{"formula": "C4H8N2O3", "sg": "P21", "case": "at 1 GPa", "xc": "SCAN", "electron effective mass [m_0]": 2.67}
{"formula": "Zn6Te5S", "sg": "I222", "xc": "DFT-HSE06", "computed smallest valence-to-conduction band gap at the same k-point [eV]": 1.448}
{"formula": "MgMnCoPt", "sg": "F-43m", "xc": "BEEF-vdW", "average DOS within approximately ±0.4 eV of the Fermi level [states/eV per atom]": 0.723, "spin polarization near the Fermi level [%]": 11.20, "largest atomic spin magnetic moment [μ_B]": 3.192}
{"formula": "V2Rh3Pt", "sg": "Cmmm", "case": "+3% shear strain between [010] and [001]", "xc": "MS-B86bl", "average DOS within approximately ±0.2 eV of the Fermi level [states/eV per atom]": 0.922}
{"formula": "BaPbSn2O6", "sg": "Pmm2", "xc": "TPSS", "remark": "doubtful: it includes the strain energy of another functional's geometry", "formation energy per atom [eV/atom]": -1.94}
{"formula": "Mo3VS8", "sg": "Pmm2", "xc": "DFT-r2SCAN", "remark": "doubtful: it includes the strain energy of another functional's geometry", "formation energy per atom [eV/atom]": -1.00}
{"formula": "TiFe4In", "sg": "F-43m", "case": "(111) in-plane biaxial strain of +2.4%", "xc": "MACE-MPA-0 (machine-learned potential)", "V/N [Å3/atom]": 14.0}
{"formula": "H3Se2", "sg": "P1", "xc": "DFT (LDA)", "computed smallest valence-to-conduction band gap at the same k-point [eV]": 1.952}
{"formula": "Ba6ZnAu", "sg": "I4/mmm", "xc": "PET-MAD-S 1.6 (machine-learned potential)", "V/N [Å3/atom]": 46.8}
{"formula": "Al8PAs5Sb2", "sg": "R3m", "xc": "WC", "harmonic mean of the directional hole effective masses [m_0]": 0.277}
{"formula": "CuGaBr4", "sg": "I-4", "xc": "optB88-vdW", "remark": "doubtful: it relaxed to a cell whose proportions differ from the given one's by over 8%", "V/N [Å3/atom]": 28.6}
{"formula": "HfZrMoSe6", "sg": "R3", "xc": "rev-vdW-DF2", "magnetic moment [μB per atom]": 0.16}